DFT results

K3FrBr4 (Cmmm, orthorhombic) / HSE06 / ρ: 3.335 g/cc / mean nearest-neighbour distance: 3.378 angstrom / a: 9.792 angstrom / b: 13.81 angstrom / c: 4.861 angstrom / mean bond length between the Br site and its 6 nearest neighbours: 3.453 angstrom
HgInBiSe (R3m) / r2SCAN / ρ: 7.274 g/cc / mean nearest-neighbour distance: 2.731 angstrom / a: 4.636 angstrom / c: 22.20 angstrom / mean bond length between the Bi site and its 4 nearest neighbours: 2.860 angstrom
Zn2HgBeMg2TeS5 (P1, triclinic) / r2SCAN / ρ: 4.271 g/cc / mean nearest-neighbour distance: 2.322 angstrom / a: 5.638 angstrom / b: 5.639 angstrom / c: 8.713 angstrom / avg. distance from Te to its 4 NNs: 2.584 angstrom
W2NbC (Cmcm, orthorhombic) / r2SCAN / ρ: 14.63 g/cc / mean nearest-neighbour distance: 2.293 angstrom / a: 3.104 angstrom / b: 9.338 angstrom / c: 7.403 angstrom / mean bond length between the W site and its 5 nearest neighbours: 2.464 angstrom
sodium dititanate (Na2Ti2O5) (C2/m, monoclinic) / r2SCAN / ρ: 3.034 g/cc / mean nearest-neighbour distance: 1.913 angstrom / a: 11.72 angstrom / b: 3.654 angstrom / c: 5.736 angstrom / angle between the a and c axes of the conventional cell: 99.07 °; vs measured: Na2Ti2O5 (orthorhombic): density = 3.42 g/cm³
CaPtLi2 (P4/mmm) / r2SCAN / ρ: 5.324 g/cc / mean nearest-neighbour distance: 2.875 angstrom / a: 4.066 angstrom / c: 4.698 angstrom / mean bond length between the Li site and its 12 nearest neighbours: 3.029 angstrom
Zr3S5Se (Cm, monoclinic) / r2SCAN+D3(BJ) / ρ: 4.071 g/cc / mean nearest-neighbour distance: 2.566 angstrom / a: 13.45 angstrom / b: 3.690 angstrom / c: 8.711 angstrom / angle between the a and c axes of the conventional cell: 104.4 °
Ni2RuW (P4/mmm, tetragonal) / r2SCAN / ρ: 13.38 g/cc / mean nearest-neighbour distance: 2.570 angstrom / a: 3.635 angstrom / c: 3.779 angstrom / shortest interatomic distance involving W: 2.570 angstrom